formula	symmetry	case	method	remark	result
wadeite-type O$_9$Rb$_2$Si$_3$Ti	-	p-type transport	r2SCAN+SOC	-	Seebeck coefficient α for a doping density of 1e+18/cm³ at 600 K 823 μV/K; Seebeck coefficient α for a doping density of 1e+19/cm³ at 600 K 625 μV/K; Seebeck coefficient α for a doping density of 1e+20/cm³ at 600 K 427 μV/K; Seebeck coefficient α for a doping density of 1e+21/cm³ at 600 K 231 μV/K
HfSe$_3$	P2$_1$/m, #11	p-type transport	r2SCAN+SOC	The undoped crystal's own electrons and holes change the coefficient by 10 μV/K or more up to 10¹⁹ per cm³ at 600 K and up to 10²⁰ at 900 K, and the second set's often at heavier doping and lower temperature too. Those values, of which some even have their sign reversed, hang on the gap, and on giving electrons and holes the same relaxation time. r2SCAN usually makes a gap too narrow. HSE06 gives these bands a gap of 0.79 eV	Seebeck coefficient α for a doping density of 1e+18/cm³ at 600 K -134 μV/K; Seebeck coefficient α for a doping density of 1e+19/cm³ at 600 K 302 μV/K; Seebeck coefficient α for a doping density of 1e+20/cm³ at 600 K 214 μV/K; Seebeck coefficient α for a doping density of 1e+21/cm³ at 600 K 77 μV/K
CaSeSrTe	R3m, #160	p-type transport	r2SCAN+SOC	-	Seebeck coefficient α for a doping density of 1e+18/cm³ at 600 K 514 μV/K; Seebeck coefficient α for a doping density of 1e+19/cm³ at 600 K 321 μV/K; Seebeck coefficient α for a doping density of 1e+20/cm³ at 600 K 159 μV/K; Seebeck coefficient α for a doping density of 1e+21/cm³ at 600 K 63 μV/K
Al$_3$Fe	P4$_2$/mnm, #136	p-type transport	r2SCAN+SOC	The undoped crystal's own electrons and holes change the coefficient by 10 μV/K or more up to 10¹⁸ per cm³ at 300 K, up to 10¹⁹ at 600 K and up to 10²⁰ at 900 K, and the second set's often at heavier doping and lower temperature too. Those values hang on the gap, and on giving electrons and holes the same relaxation time. HSE06 gives these bands a gap of 0.65 eV	Seebeck coefficient α for a doping density of 1e+18/cm³ at 600 K 139 μV/K; Seebeck coefficient α for a doping density of 1e+19/cm³ at 600 K 228 μV/K; Seebeck coefficient α for a doping density of 1e+20/cm³ at 600 K 198 μV/K; Seebeck coefficient α for a doping density of 1e+21/cm³ at 600 K 65 μV/K
AlGa$_3$P$_4$	I$\bar{4}$2m, #121	p-type transport	r2SCAN+SOC	-	Seebeck coefficient α for a doping density of 1e+18/cm³ at 600 K 640 μV/K; Seebeck coefficient α for a doping density of 1e+19/cm³ at 600 K 442 μV/K; Seebeck coefficient α for a doping density of 1e+20/cm³ at 600 K 250 μV/K; Seebeck coefficient α for a doping density of 1e+21/cm³ at 600 K 89 μV/K
GaInO$_3$	R$\bar{3}$, #148	p-type transport	r2SCAN+SOC	-	Seebeck coefficient α for a doping density of 1e+18/cm³ at 600 K 844 μV/K; Seebeck coefficient α for a doping density of 1e+19/cm³ at 600 K 646 μV/K; Seebeck coefficient α for a doping density of 1e+20/cm³ at 600 K 448 μV/K; Seebeck coefficient α for a doping density of 1e+21/cm³ at 600 K 252 μV/K
Ba2TiSi2O8	P4bm	holes	r2SCAN+SOC	-	Seebeck coefficient α for a doping density of 1e+18/cm³ at 600 K 804 μV/K; Seebeck coefficient α for a doping density of 1e+19/cm³ at 600 K 605 μV/K; Seebeck coefficient α for a doping density of 1e+20/cm³ at 600 K 407 μV/K; Seebeck coefficient α for a doping density of 1e+21/cm³ at 600 K 207 μV/K
AsOYZn	P4/nmm, #129	electron carriers	r2SCAN+SOC	-	Seebeck coefficient α for a doping density of 1e+18/cm³ at 600 K -714 μV/K; Seebeck coefficient α for a doping density of 1e+19/cm³ at 600 K -516 μV/K; Seebeck coefficient α for a doping density of 1e+20/cm³ at 600 K -321 μV/K; Seebeck coefficient α for a doping density of 1e+21/cm³ at 600 K -148 μV/K
Cl$_4$CuGa	P$\bar{4}$2c, #112	electron carriers	r2SCAN+SOC	-	Seebeck coefficient α for a doping density of 1e+18/cm³ at 600 K -499 μV/K; Seebeck coefficient α for a doping density of 1e+19/cm³ at 600 K -303 μV/K; Seebeck coefficient α for a doping density of 1e+20/cm³ at 600 K -129 μV/K
CaSeO$_4$·2H$_2$O	C2/c, #15	electron carriers	HSE06+SOC	-	Seebeck coefficient α for a doping density of 1e+18/cm³ at 600 K -518 μV/K; Seebeck coefficient α for a doping density of 1e+19/cm³ at 600 K -321 μV/K; Seebeck coefficient α for a doping density of 1e+20/cm³ at 600 K -143 μV/K; Seebeck coefficient α for a doping density of 1e+21/cm³ at 600 K -36 μV/K
Mg$_2$SeTe	P3m1, #156	electron carriers	HSE06+SOC	-	Seebeck coefficient α for a doping density of 1e+18/cm³ at 600 K -388 μV/K; Seebeck coefficient α for a doping density of 1e+19/cm³ at 600 K -200 μV/K; Seebeck coefficient α for a doping density of 1e+20/cm³ at 600 K -64 μV/K
pyrargyrite Ag$_3$S$_3$Sb	-	p-type transport	HSE06+SOC	-	Seebeck coefficient α for a doping density of 1e+18/cm³ at 600 K 488 μV/K; Seebeck coefficient α for a doping density of 1e+19/cm³ at 600 K 293 μV/K; Seebeck coefficient α for a doping density of 1e+20/cm³ at 600 K 121 μV/K
Ba$_5$SrTe$_6$	C2/m, #12	electron carriers	r2SCAN+SOC	-	Seebeck coefficient α for a doping density of 1e+18/cm³ at 600 K -577 μV/K; Seebeck coefficient α for a doping density of 1e+19/cm³ at 600 K -380 μV/K; Seebeck coefficient α for a doping density of 1e+20/cm³ at 600 K -190 μV/K; Seebeck coefficient α for a doping density of 1e+21/cm³ at 600 K -55 μV/K
Ca2ScTaO6	P21/c	electrons	HSE06+SOC	-	Seebeck coefficient α for a doping density of 1e+18/cm³ at 600 K -641 μV/K; Seebeck coefficient α for a doping density of 1e+19/cm³ at 600 K -445 μV/K; Seebeck coefficient α for a doping density of 1e+20/cm³ at 600 K -266 μV/K; Seebeck coefficient α for a doping density of 1e+21/cm³ at 600 K -137 μV/K
NbO$_8$ScSi$_2$	I$\bar{4}$m2, #119	p-type transport	HSE06+SOC	-	Seebeck coefficient α for a doping density of 1e+18/cm³ at 600 K 739 μV/K; Seebeck coefficient α for a doping density of 1e+19/cm³ at 600 K 541 μV/K; Seebeck coefficient α for a doping density of 1e+20/cm³ at 600 K 346 μV/K; Seebeck coefficient α for a doping density of 1e+21/cm³ at 600 K 173 μV/K
In$_7$Te$_{10}$	R32, #155	p-type transport	HSE06	-	Seebeck coefficient α for a doping density of 1e+18/cm³ at 600 K 658 μV/K; Seebeck coefficient α for a doping density of 1e+19/cm³ at 600 K 459 μV/K; Seebeck coefficient α for a doping density of 1e+20/cm³ at 600 K 257 μV/K; Seebeck coefficient α for a doping density of 1e+21/cm³ at 600 K 28 μV/K
cubic pyrochlore AgO$_3$Sb	-	electron carriers	r2SCAN+SOC	The undoped crystal's own electrons and holes change the coefficient by 10 μV/K or more up to 10¹⁸ per cm³ at 900 K, and the second set's often at heavier doping and lower temperature too. Those values hang on the gap, and on giving electrons and holes the same relaxation time. r2SCAN usually makes a gap too narrow. HSE06 gives these bands a gap of 2.00 eV	Seebeck coefficient α for a doping density of 1e+18/cm³ at 600 K -410 μV/K; Seebeck coefficient α for a doping density of 1e+19/cm³ at 600 K -219 μV/K; Seebeck coefficient α for a doping density of 1e+20/cm³ at 600 K -73 μV/K
Ca$_4$O$_5$Zn	I4, #79	p-type transport	r2SCAN+SOC	-	Seebeck coefficient α for a doping density of 1e+18/cm³ at 600 K 838 μV/K; Seebeck coefficient α for a doping density of 1e+19/cm³ at 600 K 640 μV/K; Seebeck coefficient α for a doping density of 1e+20/cm³ at 600 K 441 μV/K; Seebeck coefficient α for a doping density of 1e+21/cm³ at 600 K 242 μV/K
C$_5$H$_6$BiCl$_4$N	Cc, #9	p-type transport	HSE06+SOC	-	Seebeck coefficient α for a doping density of 1e+18/cm³ at 600 K 683 μV/K; Seebeck coefficient α for a doping density of 1e+19/cm³ at 600 K 485 μV/K; Seebeck coefficient α for a doping density of 1e+20/cm³ at 600 K 290 μV/K; Seebeck coefficient α for a doping density of 1e+21/cm³ at 600 K 116 μV/K
Sr3SeS2	P-3m1	electrons	r2SCAN+SOC	-	Seebeck coefficient α for a doping density of 1e+18/cm³ at 600 K -585 μV/K; Seebeck coefficient α for a doping density of 1e+19/cm³ at 600 K -388 μV/K; Seebeck coefficient α for a doping density of 1e+20/cm³ at 600 K -199 μV/K; Seebeck coefficient α for a doping density of 1e+21/cm³ at 600 K -61 μV/K
Y2CuInS4	Cmcm	holes	HSE06+SOC	-	Seebeck coefficient α for a doping density of 1e+18/cm³ at 600 K 534 μV/K; Seebeck coefficient α for a doping density of 1e+19/cm³ at 600 K 338 μV/K; Seebeck coefficient α for a doping density of 1e+20/cm³ at 600 K 161 μV/K; Seebeck coefficient α for a doping density of 1e+21/cm³ at 600 K 83 μV/K
AgO$_8$P$_3$	C2/m, #12	electron carriers	HSE06+SOC	-	Seebeck coefficient α for a doping density of 1e+18/cm³ at 600 K -508 μV/K; Seebeck coefficient α for a doping density of 1e+19/cm³ at 600 K -312 μV/K; Seebeck coefficient α for a doping density of 1e+20/cm³ at 600 K -135 μV/K
F$_5$InTi	Immm, #71	electron carriers	HSE06+SOC	-	Seebeck coefficient α for a doping density of 1e+18/cm³ at 600 K -806 μV/K; Seebeck coefficient α for a doping density of 1e+19/cm³ at 600 K -608 μV/K; Seebeck coefficient α for a doping density of 1e+20/cm³ at 600 K -409 μV/K; Seebeck coefficient α for a doping density of 1e+21/cm³ at 600 K -211 μV/K
Cu$_3$S$_2$Se$_2$V	Cmm2, #35	p-type transport	r2SCAN+SOC	The undoped crystal's own electrons and holes change the coefficient by 10 μV/K or more up to 10¹⁸ per cm³ at 900 K, and the second set's often at heavier doping and lower temperature too. Those values hang on the gap, and on giving electrons and holes the same relaxation time. r2SCAN usually makes a gap too narrow. HSE06 gives these bands a gap of 1.77 eV	Seebeck coefficient α for a doping density of 1e+18/cm³ at 600 K 669 μV/K; Seebeck coefficient α for a doping density of 1e+19/cm³ at 600 K 472 μV/K; Seebeck coefficient α for a doping density of 1e+20/cm³ at 600 K 282 μV/K; Seebeck coefficient α for a doping density of 1e+21/cm³ at 600 K 120 μV/K
Ba3SrY2Sb2O12	R3	electrons	r2SCAN+SOC	-	Seebeck coefficient α for a doping density of 1e+18/cm³ at 600 K -519 μV/K; Seebeck coefficient α for a doping density of 1e+19/cm³ at 600 K -327 μV/K; Seebeck coefficient α for a doping density of 1e+20/cm³ at 600 K -178 μV/K; Seebeck coefficient α for a doping density of 1e+21/cm³ at 600 K -75 μV/K
O$_3$TaZn	P$\bar{1}$, #2	p-type transport	r2SCAN+SOC	-	Seebeck coefficient α for a doping density of 1e+18/cm³ at 600 K 661 μV/K; Seebeck coefficient α for a doping density of 1e+19/cm³ at 600 K 463 μV/K; Seebeck coefficient α for a doping density of 1e+20/cm³ at 600 K 267 μV/K; Seebeck coefficient α for a doping density of 1e+21/cm³ at 600 K 102 μV/K
NaSCN·2H2O	C2/c	holes	r2SCAN+SOC	-	Seebeck coefficient α for a doping density of 1e+18/cm³ at 600 K 729 μV/K; Seebeck coefficient α for a doping density of 1e+19/cm³ at 600 K 530 μV/K; Seebeck coefficient α for a doping density of 1e+20/cm³ at 600 K 332 μV/K; Seebeck coefficient α for a doping density of 1e+21/cm³ at 600 K 138 μV/K
AgLaSSrTe$_2$	Cmcm, #63	electron carriers	r2SCAN+SOC	-	Seebeck coefficient α for a doping density of 1e+18/cm³ at 600 K -533 μV/K; Seebeck coefficient α for a doping density of 1e+19/cm³ at 600 K -337 μV/K; Seebeck coefficient α for a doping density of 1e+20/cm³ at 600 K -157 μV/K; Seebeck coefficient α for a doping density of 1e+21/cm³ at 600 K -52 μV/K
AlH$_6$La	R$\bar{3}$m, #166	electron carriers	r2SCAN+SOC	-	Seebeck coefficient α for a doping density of 1e+18/cm³ at 600 K -646 μV/K; Seebeck coefficient α for a doping density of 1e+19/cm³ at 600 K -450 μV/K; Seebeck coefficient α for a doping density of 1e+20/cm³ at 600 K -267 μV/K; Seebeck coefficient α for a doping density of 1e+21/cm³ at 600 K -126 μV/K
SZn	P6$_3$mc, #186	electron carriers	r2SCAN+SOC	-	Seebeck coefficient α for a doping density of 1e+18/cm³ at 600 K -377 μV/K; Seebeck coefficient α for a doping density of 1e+20/cm³ at 600 K -61 μV/K
wurtzite GaSb	P63mc	electrons	r2SCAN+SOC	The undoped crystal's own electrons and holes change the coefficient by 10 μV/K or more up to 10¹⁸ per cm³ at 600 K and up to 10¹⁹ at 900 K, and the second set's often at heavier doping and lower temperature too. Those values hang on the gap, and on giving electrons and holes the same relaxation time. r2SCAN usually makes a gap too narrow. HSE06 gives these bands a gap of 0.50 eV	Seebeck coefficient α for a doping density of 1e+18/cm³ at 600 K -247 μV/K; Seebeck coefficient α for a doping density of 1e+19/cm³ at 600 K -218 μV/K; Seebeck coefficient α for a doping density of 1e+20/cm³ at 600 K -143 μV/K; Seebeck coefficient α for a doping density of 1e+21/cm³ at 600 K -81 μV/K
BrF$_3$RbSb	P$\bar{1}$, #2	p-type transport	r2SCAN+SOC	The holes are so heavy that they may hop rather than move in bands, which the calculation assumes	Seebeck coefficient α for a doping density of 1e+18/cm³ at 600 K 770 μV/K; Seebeck coefficient α for a doping density of 1e+19/cm³ at 600 K 572 μV/K; Seebeck coefficient α for a doping density of 1e+20/cm³ at 600 K 372 μV/K; Seebeck coefficient α for a doping density of 1e+21/cm³ at 600 K 168 μV/K